At the PBEsol level, a neutral Cu interstitial (Cu_i) in Cu3SrO4 (Cmmm) (32-atom cell, μi = μi(pure element)) (remark: doubtful) shows a formation energy of 1.01 eV.

According to HSE06, neutral Sr on the Rh site (Sr_Rh) in Ga2NiRhSr (I-4m2) (25-atom cell, μi = μi(pure element)) (remark: doubtful: it includes the strain energy of another functional's geometry) has a formation energy of 4.59 eV.